DFT results

Q: What does r2SCAN+U shifted to the HSE06 gap give for FeAuO4 [I41md]?
A: The RI at 589 nm (polarization ⊥ c) is 3.97 and the n (E ∥ c, λ = 589 nm) is 4.03.

Task: estimate the r2SCAN+rVV10 shifted to the HSE06 gap result for Cs3Ce2AgSe6 [C2/m].
Answer: refractive index at 589 nm for light polarized at 4° to a 1.84, refractive index n along [010] at λ = 589 nm 1.97 and refractive index (589 nm, nearly ⊥ ab plane) 2.49

Task: estimate the r2SCAN+U shifted to the HSE06 gap result for Sr2NiTeO6 [P21/c].
Answer: principal refractive index at 589 nm (axis inclined 45° to c) 1.98, 589 nm refractive index along an indicatrix axis inclined at 22° to b 1.98 and refractive index at 589 nm for light polarized at 17° to a 1.99

Q: What does r2SCAN shifted to the HSE06 gap + SOC give for BiGaTeO6 [P-31c, no. 163]?
A: The RI at 589 nm (polarization ⊥ c) is 2.22 and the n (E ∥ c, λ = 589 nm) is 2.25.

Q: What does r2SCAN shifted to the HSE06 gap give for LuSF [R-3m, no. 166]?
A: The RI at 589 nm (polarization ⊥ c) is 2.20 and the n (E ∥ c, λ = 589 nm) is 2.28.

Task: estimate the r2SCAN+rVV10 shifted to the HSE06 gap result for C20H18N4O12S2 [P-1, no. 2].
Answer: refractive index at 589 nm for light polarized at 38° to a 1.70, principal refractive index at 589 nm (axis inclined 48° to c) 1.83 and principal refractive index at 589 nm (axis inclined 42° to c) 1.99

Q: What does r2SCAN shifted to the HSE06 gap give for AcCoN3 [C2/m, no. 12]?
A: The refractive index at 589 nm for light polarized at 16° to a is 2.30, the refractive index n along [010] at λ = 589 nm is 2.76 and the principal refractive index at 589 nm (axis inclined 27° to c) is 4.56.

Task: estimate the r2SCAN shifted to the HSE06 gap result for Cu3Ti2Ta2O12 [C2/m, no. 12].
Answer: refractive index at 589 nm normal to the ab plane 2.36, refractive index n along [010] at λ = 589 nm 2.38 and refractive index n along [100] at λ = 589 nm 2.38